First-principles data

K2SrC2O6 [R-3m], in the unit cell of K2CaC2O6 by LDA+U -> average electron effective mass 0.74 mₑ
Na2Zn3Te4 [P-43m], under biaxial strain of +1% in the (111) plane, other dimensions fixed by LDA -> average electron effective mass 0.09 mₑ
NaLiTaNbO6 [R3], biaxial ε∥ = +1.5%, (0001) plane by GGA-PBE -> average electron effective mass 1.15 mₑ
InGaAlP3 [Cm] by GGA-PBE -> average electron effective mass 0.18 mₑ
RbAsF6 [R-3] by r2SCAN+rVV10+SOC -> average electron effective mass 0.85 mₑ
YTaO4 [P21] by GGA-PBEsol -> average electron effective mass 1.39 mₑ
ordered Cd0.5Zn0.5Te [P-4m2], biaxial ε∥ = -3%, (001) plane by PW91 -> average electron effective mass 0.07 mₑ
SrBaZr2O6 [P4/mmm] by GGA-PBEsol -> average electron effective mass 0.49 mₑ
Na4TeO5 [P-1], under biaxial strain of -3.6% in the (100) plane, other dimensions fixed by GGA-PBE -> average electron effective mass 0.45 mₑ
Ge4SSe2Te [Pm], biaxial ε∥ = +2%, (001) plane by LDA+SOC -> average electron effective mass 0.23 mₑ
vacancy-ordered double perovskite K2SnBr6 [Fm-3m] by GGA-PBE -> average electron effective mass 0.35 mₑ
BaPbTi2O6 [P4/mmm], in the unit cell of BaPbZr2O6 by mBJ (remark: doubtful) -> average electron effective mass 1.02 mₑ